According to r2SCAN+rVV10, WNi2 (Immm) has a DOS within ~0.2 eV of EF of 0.557 states/eV per atom and a ⟨vF⟩ of 4.427 10⁵ m/s.

At the OFR2 level, W2Mo2Ru3Pt (Cmm2) shows a DOS within ~0.2 eV of EF of 0.925 states/eV per atom.